Q: What does PBEsol give for the point defect Ca_Na in NaLiTaNbO6 (R3, No. 146) (1 out of 4) (remark: doubtful)?
A: The total magnetic moment per cell is 0.028 μB and the maximum spin magnetic moment on a single atom is 0.004 μB.

Task: estimate the PBEsol result for a neutral Ge vacancy in HfGeO4 (I41/a) (24-atom cell).
Answer: total magnetic moment per cell 4 μB and maximum spin magnetic moment on a single atom 0.714 μB

Q: What does rev-vdW-DF2 give for the point defect C_N in boron nitride (Fmm2, No. 42) ((010)-oriented, in-plane biaxial strain of +0.75%, 1 of 12 sites doped)?
A: The total magnetic moment per cell is 0.999 μB and the maximum spin magnetic moment on a single atom is 0.273 μB.

Task: estimate the LDA result for a neutral Na vacancy in Na2LiF3 (P-3m1) (24-atom cell).
Answer: total magnetic moment per cell 1 μB and maximum spin magnetic moment on a single atom 0.096 μB

Task: estimate the PBEsol result for the point defect Al_Mg (site 3 of 3) in ordered Mg0.75Zn0.25F2 (Pmmm, No. 47) (1 out of 9) (remark: doubtful).
Answer: total magnetic moment per cell 0.163 μB and maximum spin magnetic moment on a single atom 0.019 μB

Q: What does HSE03 give for the point defect Va_P⁰ (site 3 of 4) in B2Al3P4As (R3m, No. 160) (40-atom simulation cell)?
A: The total magnetic moment per cell is 0.989 μB and the maximum spin magnetic moment on a single atom is 0.057 μB.

Task: estimate the PBE result for the point defect C_N (site 1 of 6) in GaAl5N6 (Cm, No. 8) (8.33% C substitution).
Answer: total magnetic moment per cell 1 μB and maximum spin magnetic moment on a single atom 0.283 μB

Q: What does PBE give for N substituting for O (site 3 of 6) in Hf3ZrO8 (Pmm2) (6.25% N)?
A: The total magnetic moment per cell is 1 μB and the maximum spin magnetic moment on a single atom is 0.714 μB.

Task: estimate the PBEsol result for the point defect S_P (site 3 of 6) in Ga2AlP3 (P3m1, No. 156) (5.56% S substitution) (remark: doubtful).
Answer: total magnetic moment per cell 0.334 μB and maximum spin magnetic moment on a single atom 0.019 μB

Task: estimate the PBE result for the point defect Va_Ti⁰ (site 1 of 2) in HfZrTi2O8 (I-4, No. 82) (24-atom simulation cell).
Answer: total magnetic moment per cell 4 μB and maximum spin magnetic moment on a single atom 0.626 μB

Q: What does BLYP give for Cu substituting for Zn (site 1 of 4) in MgZn2O3 (P3m1) (1 in 12)?
A: The total magnetic moment per cell is 1 μB and the maximum spin magnetic moment on a single atom is 0.554 μB.

Q: What does r²SCAN give for the point defect Cu_i⁰ in tungsten trioxide (Pm-3m, No. 221) (32-atom simulation cell) (remark: doubtful)?
A: The total magnetic moment per cell is 0.332 μB and the maximum spin magnetic moment on a single atom is 0.068 μB.

Task: estimate the PBEsol result for Sb substituting for S (site 1 of 5) in ZnS (Cm) (1 in 15) (remark: doubtful: the moment doesn't fit the electron count, so bands are partly filled on this k-mesh).
Answer: total magnetic moment per cell 0.750 μB and maximum spin magnetic moment on a single atom 0.168 μB

Q: What does r²SCAN give for a neutral V-on-Na antisite (site 1 of 2) in Na3VO4 (I-42m) (under +2.4% of biaxial strain in the (001) plane, 32-atom cell)?
A: The total magnetic moment per cell is 4 μB and the maximum spin magnetic moment on a single atom is 1.677 μB.

Q: What does PBEsol give for the point defect Va_Ge⁰ (site 5 of 5) in ordered Si0.5Ge2.5N4 (Cc, No. 9) (28-atom simulation cell)?
A: The total magnetic moment per cell is 4 μB and the maximum spin magnetic moment on a single atom is 0.651 μB.

Q: What does PBEsol give for Cd substituting for In in InGa2AlO6 (R3) (1 in 4)?
A: The total magnetic moment per cell is 1 μB and the maximum spin magnetic moment on a single atom is 0.127 μB.

Q: What does PBE give for a neutral B vacancy (site 1 of 2) in AlBN2 (Cm) (32-atom cell)?
A: The total magnetic moment per cell is 2.999 μB and the maximum spin magnetic moment on a single atom is 0.597 μB.

Task: estimate the LAK result for the point defect I_S in cubic rubidium sulfide (25% I substitution) (remark: doubtful).
Answer: total magnetic moment per cell 0.000 μB and maximum spin magnetic moment on a single atom 0.000 μB

Task: estimate the LDA result for C substituting for N (next to 4 Al) in InAlN2 (P3m1) (6.25% C) (remark: doubtful).
Answer: total magnetic moment per cell 0.996 μB

Task: estimate the PBE result for the point defect Br_S (site 1 of 3) in a sheet of ordered PtSe0.25S1.75 (1 out of 21) (remark: doubtful).
Answer: total magnetic moment per cell 0.497 μB and maximum spin magnetic moment on a single atom 0.048 μB

Q: What does HSE06+D3(BJ) give for the point defect Ge_Al (site 2 of 2) in Al2B3N5 (R3m, No. 160) (1 out of 8) (remark: doubtful)?
A: The total magnetic moment per cell is 0.250 μB.

Task: estimate the PBEsol result for the point defect Va_Al⁰ in InAlPSb (Pmm2, No. 25) (32-atom simulation cell) (remark: doubtful: the moment doesn't fit the electron count, so bands are partly filled on this k-mesh).
Answer: total magnetic moment per cell 0.606 μB and maximum spin magnetic moment on a single atom 0.051 μB

Task: estimate the revPBE result for Al substituting for Hg (next to 3 S and 1 Se) in Hg2Zn3S2Se3 (Cm) (1 in 6) (remark: doubtful: the moment doesn't fit the electron count, so bands are partly filled on this k-mesh).
Answer: total magnetic moment per cell 0.547 μB and maximum spin magnetic moment on a single atom 0.043 μB

Task: estimate the PBEsol result for the point defect Va_Ti⁰ in rutile titanium dioxide (P4_2/mnm, No. 136) (24-atom simulation cell).
Answer: total magnetic moment per cell 3.994 μB and maximum spin magnetic moment on a single atom 0.568 μB